## a Si dangling bond (backed by three C) with added NH2 near the interface of SiO2 on the polar faces of 4H-SiC (model 3), 0.7 Å into the 4H-SiC from interface 1, the Si face, (0001), of 4H-SiC against SiO2
HSE results
remark: one site in one model; shallow levels aren't counted; a lower structure may be missing; its depth differs with its charge
stable charge state across the 4H-SiC band gap: 0.00 e